DFT results

| compound | space group | method | V/N [A^3/atom] |
|---|---|---|---|
| tetragonal HfTaNb | #107 | PET-OMat-S (machine-learned potential) | 19.7 |